First-principles data

compound	symmetry	system	theory	remark	result
ferroelectric orthorhombic HfO2	-	nearest-neighbor Si_Hf–C_O pair, charge -1, spin 1/2, on the O site with 4 Hf at a mean 2.18 Å, about C1 symmetry, nucleus: O with 3 Hf at 2.03 to 2.10 Å, 2.48 Å from the atom with the most spin	HSE06	this charge is never the stable one; the electron may be partly the host's own	net p spin on the atom (in its PAW sphere) 0.049 electrons
atomic H adsorbed on Al-terminated θ-CuAl2(001) precovered with 2.2 Me-amd per nm²	-	1.83 nm² cell, Me-amd: N,N'-dimethylacetamidinate	rev-vdW-DF2	the layer has a lower arrangement that the search missed	net Bader charge on the adsorbate -0.71 e; work function change on adsorption 0.09 eV; highest harmonic wavenumber of the adsorbate 1615 cm-1
a-In-Zn-O (cation ratio In:Zn = 5:1)	-	O atom (bonded to 1 In and 3 Zn at 1.96 to 2.03 Å), no defects, quench #6	r2SCAN	such values missed their lab check; a learned potential made the glass	quadrupole coupling C_Q of ¹⁷O 2.84 MHz; field-gradient asymmetry η 0.69
AlN(10-10), with one OH on each top Al and one H on each top N	-	band of the bend of OH bonded to Al (2 modes per cell) at the reacting site after the step O-H* + HfCl4 → O-HfCl3* + HCl, 0.9 nm² cell	PBEsol	the product may have lower forms	harmonic wavenumber (intensity-weighted mean) 691 cm-1
non-crystalline In–Ga–Zn oxide with [In]:[Ga]:[Zn] = 1:2:1	-	O atom (bonded to 1 In, 2 Ga and 1 Zn; 3.18 Å from the defect) at an O vacancy (charge +2; the missing O was bonded to 1 In and 2 Ga; nearest metals Ga at 2.0 Å, In at 2.4 Å, Ga at 3.0 Å, Ga at 3.1 Å and Ga at 3.2 Å)	r2SCAN	not checked against measurements; a learned potential made the glass; without the cell's charged background, about 0.2 eV higher per unit of positive charge; with the core hole its sign may differ	initial-state O 1s binding-energy shift (relative to its element's mean in the defect-free film) 0.73 eV; initial-state O 1s binding-energy shift (relative to the same atom without the defect) -0.07 eV
cubic Y2O3	#206	nearest-neighbor N_O–Ca_Y pair, minimum-energy configuration at every charge state	HSE06	the supercell may bias an open shell's anisotropy; not checked against measurements	change in formation energy at a hydrostatic volume change of -1.5% (charge -1, Fermi level at the valence band top) 90 meV; change in formation energy at a hydrostatic volume change of +1.5% (charge -1, Fermi level at the valence band top) -92 meV; change in formation energy at -2% biaxial strain in the (001) plane in the most favourable orientation (charge -1, Fermi level at the valence band top) 33 meV; change in formation energy at +2% biaxial strain in the (001) plane in the most favourable orientation (charge -1, Fermi level at the valence band top) -213 meV; change in formation energy at -1% strain under uniaxial stress along [110] in the most favourable orientation (charge -1, Fermi level at the valence band top) 6 meV; change in formation energy at +1% strain under uniaxial stress along [110] in the most favourable orientation (charge -1, Fermi level at the valence band top) -54 meV
W diffusing along the (10-13)[1-210] STGB of hcp Ru	-	-	r2SCAN	this method missed its lab check	energy of the substitutional W above the most stable state of W there 0.00 eV; energy of the pair of substitutional W and a vacancy on Ru sites above the most stable state of W there 1.99 eV
substrate-free Hf0.5Zr0.5O2 film with a thickness of 6 cation layers, cut parallel to the (100) plane of the polar Pca21 crystal	-	P along c, Hf/Zr alternating planes, 1×2, bare, 2×Sc_Hf and 1×V_O per 51 Å² cell, dopants in the top cation layer at the undoped film's lower-vacuum-level face	r2SCAN+rVV10	not checked against measurements	solution energy (taking up bixbyite Sc2O3 and giving off monoclinic HfO2) -0.044 eV per Sc; change on doping in the vacuum-level step (face with the higher vacuum level before doping minus face with the lower vacuum level before doping) 0.42 eV
alpha-quartz SiO2	P3221	Sn on Si's site next to interstitial Cu, charge 0, spin 1/2, about C1 symmetry, nucleus: Sn with 4 O at 1.96 to 2.11 Å, part of the defect and with the most spin	HSE06	this charge is never the stable one	net spin on the atom (in its Voronoi cell) 0.459 electrons; net s spin on the atom (in its PAW sphere) 0.318 electrons; net p spin on the atom (in its PAW sphere) 0.086 electrons; net d spin on the atom (in its PAW sphere) 0.015 electrons; net f spin on the atom (in its PAW sphere) 0.017 electrons
Ge-doped InN (P63mc, 2.78% of In sites substituted, 8.9×10²⁰ cm⁻³)	-	neutral dopants arranged periodically, fixed undoped r2SCAN cell, without spin-orbit interaction	HSE06 on r2SCAN geometries	this method missed its lab check	Fermi level above the valence band edge 2.144 eV; rise of the absorption edge 1.653 eV; optical effective mass of the electrons 0.380 m_e; unscreened plasma energy 1.80 eV
amorphous In-Ga-Zn oxide (In:Ga:Zn = 3:1:1)	-	O atom (bonded to 3 In and 1 Zn; 3.61 Å from the defect) at interstitial H (charge -1; as a hydroxyl; nearest metals Zn at 2.4 Å, In at 2.6 Å, Ga at 2.6 Å, In at 2.7 Å and In at 2.9 Å)	r2SCAN	such values missed their lab check; a learned potential made the glass; metals trap two of the electrons, and in HSE06 such forms are almost never as stable as charge +1; includes a lasting rearrangement of the glass	quadrupole coupling C_Q of ¹⁷O 1.41 MHz; field-gradient asymmetry η 0.82
surface reaction Al(CH3CH(CH2)CH3)Cl2(ads) → AlCl2(ads) + CH3CH(CH2)CH3(ads) on the Al termination of NiAl(100)	-	-	rev-vdW-DF2	this method puts whole depositions too far uphill	reaction energy (each species adsorbed separately) 0.09 eV
unmodified (-111) face of monoclinic-phase ZrO2	-	ligand transfer O* + SiF4 → O-SiF3* + F*, which hands F to a top Zr atom (originally bonded to 6 O), A = 1.33 nm² per surface cell	rev-vdW-DF2//r2SCAN+rVV10	not checked against measurements; the ligand ends on another atom	reaction energy (from the separated reactants to the product, at the best site found) -1.82 eV
gas-phase Cl2 activation by Pt(CH3)2(CO)2 through oxidative addition to yield Pt(CH3)2Cl2(CO)2	-	-	r2SCAN-D4//ωB97X-D3(BJ)	the same calculation in ωB97M-V missed its lab check on transition metals' reaction enthalpies	reaction enthalpy at 298 K -152.6 kJ/mol
amorphous Ga2O3	-	Ga atom (bonded to 4 O; 3.93 Å from the defect) at an O vacancy holding one H (charge +1; as H on metal; the missing O was bonded to 3 Ga; nearest metals Ga at 1.6 Å, Ga at 2.8 Å, Ga at 3.0 Å, Ga at 3.1 Å and Ga at 3.3 Å)	r2SCAN	not checked against measurements; a learned potential made the glass; without the cell's charged background, about 0.2 eV higher per unit of positive charge; with the core hole its sign may differ	initial-state Ga 1s binding-energy shift (relative to its element's mean in the defect-free film) 0.15 eV; initial-state Ga 1s binding-energy shift (relative to the same atom without the defect) 0.08 eV
a-In-Zn-O (cation ratio In:Zn = 1:2)	-	O atom (neighbours Zn at 1.91 Å (which has 4 O), In at 2.09 Å (6 O), In at 2.10 Å (6 O)), quenched, defect-free, sample ID 5, 1 eV broadening applied, energy calibrant: measured ZnO peak	r2SCAN with half a core hole	not checked against measurements; a learned potential made the glass	peak cross-section of the O K-edge absorption (1st of 2 peaks) 0.96 Mb; peak cross-section of the O K-edge absorption (2nd of 2 peaks) 0.99 Mb
vacant Ga site with added H near the interface between amorphous HfO2 and the amorphous InGaZnO4 beneath it	-	1.0 angstroms inside the InGaZnO4 (amorphous) from interface 1	r2SCAN	one site in one model; includes a wider rearrangement of the stack; not checked against measurements	binding energy (positive if bound) relative to a free H atom (charge 0 before and after) 4.32 eV; binding energy (positive if bound) relative to a free H atom (charge -1 before and after) 3.32 eV
2H-WS2	P63/mmc	Cl on S's site next to interstitial H, 2H polytype, at the measured lattice, charge 0, Cs symmetry, local vibrational mode: the 3rd highest of 6, a bend or wag of H across its bonds to W and Cl	r2SCAN	-	isotope shift of the harmonic wavenumber (D in place of the defect's H) -162.5 cm-1; harmonic H/D wavenumber ratio (D in place of the defect's H) 1.335
4H-SiC(11-20), clean before adsorbing 11.2 Cl nm⁻²	-	removal of one surface atom as SiCl4(g), A = 1.07 nm² per surface cell	RPBE//r2SCAN+rVV10	not checked against measurements; a rebuilt layer, which a real surface needn't reach; an upper bound	removal energy (at the easiest site found, with any ligands taken from the surface) 0.25 eV
(111) SrF2 surface	-	reaction Sr(NMe2)* + F* + HNMe2(g) → Sr(NMe2)2* + HF(g) at a top Sr atom (originally bonded to 7 F), A = 1.29 nm² per surface cell	RPBE//r2SCAN+rVV10	not checked against measurements	reaction energy of the ligand's uptake 2.71 eV
greenockite (CdS)	-	Pb_Cd	DD-RSH-CAM	-	emission width at 300 K (electron capture at charge +1) 0.40 eV
α-quartz GeO2	-	Al_Ge, charge 0, spin 1/2, about C1 symmetry, nucleus: Al with 4 O at 1.70 to 1.87 Å, part of the defect, 1.87 Å from the atom with the most spin	DD-PBE0 on HSE06 geometries	HSE06, which gave the structure, may spread the hole too far; the isotropic part lacks core polarization	isotropic ²⁷Al hyperfine coupling a -22.3 MHz; axial ²⁷Al hyperfine coupling b (A∥ = a + 2b) 1.12 MHz
bare wurtzite ZnO(10-10)	-	recoil ejection of Zn from the surface, kick along the outward normal to the Zn atom, which has 4 Zn-O bonds to the surface and lies 0.84 Å below the highest atom, 1.34 nm² cell at 0 K, one trajectory after a recoil of 14.72 eV	r2SCAN molecular dynamics	-	kinetic energy of the Zn along the normal (at 8.18 fs) 14.11 eV; kinetic energy of the Zn along the normal (at 16.66 fs) 13.21 eV; kinetic energy of the Zn along the normal (at 23.97 fs) 12.11 eV; kinetic energy of the Zn along the normal (at 33.31 fs) 10.13 eV; kinetic energy of the Zn along the normal (at 41.88 fs) 8.20 eV; kinetic energy of the Zn along the normal (at 53.62 fs) 6.00 eV
the reactant complex of the gas-phase ligand exchange InH2Cl + AlH3 → InH3 + AlH2Cl	-	singlet	ωB97M-V//ωB97X-D3(BJ)	not checked against measurements	enthalpy at 298 K relative to the separated reactants -90.9 kJ/mol
O DB with two Hf back bonds near the amorphous HfO2/monolayer MoS2 interface	-	1.2 Å into the amorphous HfO2 from interface 1, total charge 0, reaction: O-H + H′2 → O-H′ + HH′	r2SCAN+rVV10 + harmonic transition-state theory	one path at one site in one model; only H's modes are counted; no tunnelling; not checked against measurements	kinetic isotope effect on the forward rate, hydrogen over deuterium (at 125 °C) 4.7; kinetic isotope effect on the forward rate, hydrogen over deuterium (at 400 °C) 3.3; kinetic isotope effect on the reverse rate, hydrogen over deuterium (at 125 °C) 4.7; kinetic isotope effect on the reverse rate, hydrogen over deuterium (at 400 °C) 3.3
bare Al(111)	-	ordered monolayer of the amine C10H6F17N (R-NH2 → RNH2*, R = 1H,1H,2H,2H-perfluorodecyl), 2.42 molecules per nm², 1 per cell	rev-vdW-DF2	not checked against measurements; a thicker slab binds a little more weakly	reaction energy per molecule (from the uncoated surface and the gas, negative if favourable) -1.44 eV; reaction energy per area (from the uncoated surface and the gas, negative if favourable) -3.5 eV/nm²
NiSi (MnP-type), (101) twin boundary, As on Si site	-	Si substitutional site, 2.6 Å off the boundary plane, 1 solute/1.01 nm²	r2SCAN	not checked against measurements	segregation energy from a substitutional site in bulk NiSi (negative if bound) -0.09 eV
amorphous HfO2 on an amorphous In3GaZn2O8 substrate	-	O atom (bonded to 1 H at 0.97 Å and 2 Hf at 2.10 to 2.29 Å; bonded to the added H; 1.4 Å into the amorphous HfO2 from the interface) at an O vacancy with added 2 H (charge +4; 0.7 Å into the amorphous HfO2 from the interface) in a stack	r2SCAN ΔSCF on HSE06 geometries	atoms' shifts narrowly missed their lab check; one small model of the interface; includes a wider rearrangement of the stack; the passivant doesn't stay bonded at the defect	core-level O 1s binding-energy shift (relative to the mean line inside the amorphous HfO2 without the defect) 1.94 eV
a-In-Ga-O (cation ratio In:Ga = 1:2)	-	O atom (of a hydroxyl; neighbours Ga at 2.09 Å (which has 5 O), In at 2.23 Å (5 O), In at 2.35 Å (6 O); H at 1.007 Å; 1.01 Å from the defect) at interstitial H (charge +1; as a hydroxyl; nearest metals Ga at 2.3 Å, In at 2.4 Å, In at 2.6 Å, Ga at 2.7 Å and In at 2.9 Å), spectral broadening 1 eV, measured ZnO peak used as the energy calibration standard	LAK with a full core hole on r2SCAN geometries	such values missed their lab check; a learned potential made the glass	onset of the O K-edge absorption (where the cross-section reaches 0.25 Mb) 533.19 eV; centroid of the O K-edge absorption (over 528 to 548 eV) 539.61 eV; peak energy of the O K-edge absorption (1st of 3 peaks) 534.4 eV; peak energy of the O K-edge absorption (2nd of 3 peaks) 536.5 eV; peak energy of the O K-edge absorption (3rd of 3 peaks) 540.2 eV
N on O's site near the interface of amorphous Al2O3 on amorphous InGa3Zn2O8	-	1.1 Å into the amorphous InGa3Zn2O8 from interface 1, at a site bonded to 2 Ga + 1 In	HSE06	one site in one model; includes a wider rearrangement of the stack; not converged with the cell's size; an unsure charge correction; its depth differs with its charge; this method missed its lab check	transition level above valence band of amorphous Al2O3 (+4/+3) 1.52 eV; transition level below conduction band of amorphous Al2O3 (+4/+3) 3.92 eV
a-Ga-Zn-O (cation ratio Ga:Zn = 1:1)	-	Zn atom (bonded to 4 O; 3.36 Å from the defect) at an O vacancy holding one H (charge -1; as H on metal; the missing O was bonded to 2 Ga and 1 Zn; nearest metals Zn at 1.7 Å, Ga at 1.7 Å, Ga at 2.1 Å, Zn at 3.4 Å and Ga at 3.5 Å)	r2SCAN	such values missed their lab check; a learned potential made the glass; metals trap two of the electrons	quadrupole coupling C_Q of ⁶⁷Zn 27.3 MHz; field-gradient asymmetry η 0.17
a-In-Ga-O (cation ratio In:Ga = 1:5)	-	O atom (bonded to 1 In and 2 Ga; 3.44 Å from the defect) at interstitial H (charge +1; as a hydroxyl; nearest metals Ga at 2.5 Å, Ga at 2.6 Å, In at 2.8 Å, Ga at 2.8 Å and In at 2.9 Å)	r2SCAN	not checked against measurements; a learned potential made the glass; without the cell's charged background, about 0.2 eV higher per unit of positive charge; with the core hole its sign may differ	initial-state O 1s binding-energy shift (relative to its element's mean in the defect-free film) -0.29 eV; initial-state O 1s binding-energy shift (relative to the same atom without the defect) 0.16 eV